r²SCAN gives an O atom (bonded to 1 Ga and 2 Zn; 3.39 Å from the defect) at an O vacancy holding two H (charge 0; as two H on metals; the missing O was bonded to 3 Ga; nearest metals Ga at 1.6 Å, Ga at 2.1 Å, Ga at 2.8 Å, Ga at 2.9 Å and Zn at 3.3 Å) in non-crystalline InGaZnO<sub>4</sub> formed by cooling at 3 kelvin per picosecond (remark: not checked against measurements; a learned potential made the glass; includes a lasting rearrangement of the glass; with the core hole its sign may differ) an initial-state contribution to the O 1s binding energy shift from the average over O atoms in the defect-free film of -0.70 eV and a defect-induced initial-state shift in the O 1s binding energy of the same atom of -0.41 eV.

HSE06 ΔSCF on r2SCAN+rVV10 geometries gives a C atom (in C6H6N; bonded to N and 2 C) of the adsorbed product of the step OH* + aniline → NHPh* + H2O on (101) face of alpha-cristobalite SiO<sub>2</sub> carrying 4.9 hydroxyls per square nanometre as single silanols (areal coverage of 0.61 per square nanometer) (remark: its lab check passed, but had no case like this; the product may have lower forms) a C 1s core-level binding energy (CLBE, from the surface's pre-adsorption vacuum level, aligned to one measured peak) of 291.52 eV.